Simulation summary

Within BEEF-vdW, MgPt2AlGa (space group Fmm2) (remark: doubtful: it includes the strain energy of another functional's geometry) is found to have a formation energy referenced to the Pmmn phases of MgPt2Ga2 and MgPt2Al2 of -0.645 meV atom⁻¹.